[RPBE ΔSCF on r2SCAN+rVV10 geometries] gaseous di-sec-butylamine (HNsBu2), C atom (bonded to 3 H and C; the 3rd highest in binding energy of 3 such; one of 2 alike), isolated, in vacuum: C 1s ionization potential (IP, relative to vacuum, aligned to one experimental line) = 290.06 eV, C 1s binding energy shift relative to C bonded to 4 H in gas-phase CH4 = -0.78 eV
[r2SCAN+rVV10] dried amorphous SiO2 with 1.4 × 10¹⁴ free OH/cm² and strained, exposed surface Si, reaction O-H* + Ge2H6 → O-GeH3* + GeH4, 1.45 nm² periodic slab model (remark: one patch of a glass that a learned potential made; the slab has a lower form): transition-state Bader charge of the reacting O atom = -1.46 e, transition-state Bader charge of the reacting H atom = 0.53 e
[r2SCAN+rVV10] a single Mo adatom on bare TiN(100) (remark: functionals disagree on its spin): shortest distance to an N atom at the transition state of the lowest-barrier hop = 2.04 angstrom, vertical distance above the clean surface's outermost atom at the saddle of the minimum-barrier hop = 1.66 angstrom, atoms-in-molecules (AIM) charge at the saddle point of the minimum-barrier hop = 0.18 e, abs(m_s) of the adatom from Hirshfeld partitioning, saddle point of the lowest-barrier hop = 1.80 Bohr magnetons
[LAK on r2SCAN geometries] amorphous mixed oxide of indium, gallium and zinc in the atomic proportions 1:3:2, O atom (bonded to 1 In, 1 Ga and 2 Zn; 3.42 Å from the defect) at interstitial H (charge -1; as a hydroxyl; nearest metals Zn at 2.4 Å, In at 2.7 Å, In at 2.8 Å, Ga at 2.8 Å and Ga at 3.0 Å) (remark: such values missed their lab check; a learned potential made the glass; it may ionize in a larger cell; metals trap two of the electrons, and in HSE06 such forms are almost never as stable as charge +1): ¹⁷O C_Q = 1.18 MHz
[BEEF-vdW on rescaled rev-vdW-DF2 geometries] substitutional I at the Ti site 2.8 Å below the Si/Ti-terminated C54-TiSi2(131) surface, axis convention a < b < c, I relaxes away from the substitutional site (remark: the same calculation in rev-vdW-DF2 missed its lab check on pure metals; a host atom moved far off its site; metastable, as a structure with a displaced host atom lies over 1 eV lower): substitutional formation energy E_f (μ_I from gaseous HI minus 1/2 H2, μ_Ti from bulk solid Ti) = 6.15 eV
[r2SCAN-D4//ωB97X-D3(BJ)] gas-phase dissociative electron attachment e⁻ + SnMe2(OMe)2 → SnMe(OMe)2⁻ + CH3 (remark: not checked against measurements): minimum energy thermochemically required for the reaction at 0 K = 0.24 eV
[r²SCAN] oxygen interstitial (O_i) in a-In-Ga-Zn-O with In:Ga:Zn = 1:3:6, charge -2, as an oxide ion, with O bonded to Zn at 1.95 Å, Ga at 2.03 Å, Zn at 2.18 Å, In at 2.21 Å, Zn at 2.40 Å (remark: a learned potential made the glass): highest harmonic frequency from a partial Hessian of the defect atoms only = 493 cm^-1, net Bader charge of that oxygen atom = -1.31 e
[r²SCAN] interstitial Mo atom in phosphosilicate glass with P/Si ratio 1/8, q = 0 e, averaged over the simulation cells (remark: the glass is a bond-switching model; a saddle is unconfirmed): Bader charge on the molybdenum (Mo) atom at the migration transition state = 1.41 e, total magnetisation at the diffusion saddle point = 0 Bohr magnetons, d_min(Mo–X), X = any atom, migration saddle point = 1.67 angstrom, host strain energy at the saddle point of the hop = 11.79 eV